{"compound": "diamond cubic Si", "space_group": "Fd-3m", "system": "Au on Si's site, charge +1, spin 1, about Cs symmetry, nucleus: Si with 4 Si at 2.35 to 2.36 Å, 5.95 Å from the atom with the most spin, mean of 2 alike", "method": "PBEsol on HSE06 geometries", "remark": "the ground state is unsure; the isotropic part lacks core polarization", "isotropic ²⁹Si hyperfine coupling a [MHz]": -7.47, "axial ²⁹Si hyperfine coupling b (A∥ = a + 2b) [MHz]": -1.83}